Q: What does RPBE on rescaled r2SCAN geometries give for F trapped at a vacancy of Zr in ZrB2 [P6/mmm] (remark: not checked against measurements)?
A: The log10 of the vacancy concentration per host atom required to trap 50% of the F at 100 °C is -44.6, the log10 of the vacancy concentration per host atom required to trap 50% of the F at 400 °C is -25.4 and the log10 of the vacancy concentration per host atom required to trap 50% of the F at 800 °C is -16.5.

Task: estimate the r2SCAN+rVV10 on rescaled r2SCAN geometries result for F at a vacancy trap on the Mo sublattice of molybdenum phosphide [P-6m2] (remark: not checked against measurements).
Answer: log10 of the vacancy concentration per host atom required to trap 50% of the F at 100 °C -28.1, log10 of the vacancy concentration per host atom required to trap 50% of the F at 400 °C -16.1 and log10 of the vacancy concentration per host atom required to trap 50% of the F at 800 °C -10.5